## thermal ALD of Ru on Ru(10-11) from RuCp2, then O3, doses: 10 Pa for 2 s then 100 Pa for 10 s, with 5 s purges
a mean-field microkinetic model on optB88-vdW//rev-vdW-DF2 (worse than guessing on published processes) results
remark: this model missed its lab check; the model has no sink for the precursor's carbon, so any that stays limits growth; saturation is unsure, as dense layers rebuild the surface; no growth of Ru, with solid RuO2 favoured; that may be false, as this functional puts deposition too far uphill
net growth per cycle of ruthenium at a deposition temperature of 100 °C: 0.00 atoms/nm²